DFT results

orthorhombic F11 Pb3 Ta1 (space group Cmcm) / r2SCAN+rVV10 / magnetic moment 0.0 μB/atom
tetragonal Bi1 Ce3 O4 (space group P4/mmm) / revTPSS (remark: the magnetic order is undecided) / magnetic moment 0.2 μB/atom
kesterite Ag2ZnSiS4 / r2SCAN meta-GGA / magnetic moment 0.0 μB/atom
monoclinic F4 Li2 Ni3 O2 (space group C2/m) / r2SCAN+U / magnetic moment 0.0 μB/atom
CrTa2O8 (space group Pnma) / r2SCAN meta-GGA / magnetic moment 0.0 μB/atom
cubic N2 O6 Ti7 (space group Fm-3m) / r2SCAN meta-GGA / magnetic moment 0.0 μB/atom
Ba6Mg19Al4 (space group Immm) / r2SCAN meta-GGA (remark: the magnetic order is undecided) / magnetic moment 0.0 μB/atom
TaNbO5 (space group Pnma) / r2SCAN meta-GGA / magnetic moment 0.0 μB/atom
tetragonal Al1 Mg7 O7 (space group P4/mmm) / r2SCAN meta-GGA / magnetic moment 0.0 μB/atom
CuZn14Ga3Al6TaV7N32 (space group P1) / r2SCAN meta-GGA / magnetic moment 0.0 μB/atom
orthorhombic Al1 As1 Sr1 Te1 (space group Pca21) / HSE06 hybrid DFT / magnetic moment 0.0 μB/atom
orthorhombic Cr1 Cs1 Mn1 N4 Sr1 (space group Pbcm) / DFT (PBEsol) / magnetic moment 0.0 μB/atom
trigonal Li13 N12 Zn11 (space group P3m1) / r2SCAN meta-GGA / magnetic moment 0.0 μB/atom
tetragonal Ba3 O13 Sn4 Sr2 (space group P4/mmm) / r2SCAN+rVV10 / magnetic moment 0.0 μB/atom
orthorhombic Hf3 In1 Ni1 Pt2 Sb1 Sn1 (space group Imm2) / DFT (PBEsol) / magnetic moment 0.0 μB/atom
GdO (space group P-3m1) / r2SCAN+rVV10 (remark: the magnetic order is undecided) / magnetic moment 0.0 μB/atom
W2As3S4 (space group P312) / vdW-DF-cx / magnetic moment 0.0 μB/atom
cubic La4 Sn3 (space group I-43d) / r2SCAN meta-GGA / magnetic moment 0.0 μB/atom
orthorhombic arsenic trioxide (As2O3) (space group Pna21) / r2SCAN meta-GGA / magnetic moment 0.0 μB/atom
monoclinic La3 O7 (space group C2/m) / r2SCAN meta-GGA (remark: the magnetic order is undecided) / magnetic moment 0.1 μB/atom
monoclinic O33 Ta13 (space group C2/m) / r2SCAN meta-GGA (remark: the magnetic order is undecided) / magnetic moment 0.0 μB/atom
monoclinic Al9 Co2 (space group P21/c) / r2SCAN meta-GGA / magnetic moment 0.0 μB/atom
monoclinic Cu4 Lu5 N20 Zr10 (space group Cm) / r2SCAN meta-GGA (remark: the magnetic order is undecided) / magnetic moment 0.0 μB/atom
monoclinic Au1 Ga16 Ni7 S32 (space group C2/m) / r2SCAN+rVV10 / magnetic moment 0.0 μB/atom